## Ga2B2As3Sb (R3m)
r²SCAN results
remark: without LO-TO splitting
maximum zone-center phonon frequency (no LO-TO splitting): 654 cm^-1